When the strontium aluminum tin oxide SrAl2SnO6 (P-3m1) is calculated with r²SCAN+D3(BJ), the elastic modulus C33 is 312.0 GPa, the elastic modulus C44 is 101.8 GPa and the ν_VRH is 0.337. When NaAlAsH (P6_3mc) is calculated with GGA-PBEsol, the elastic modulus C33 is 41.36 GPa, the elastic modulus C44 is 20.22 GPa, the ν_VRH is 0.224, the vL (polycrystal) is 4.998 km s⁻¹, the speed of sound (shear waves, polycrystal) is 2.980 km s⁻¹ and the Debye characteristic temperature from elastic data is 371.4 K.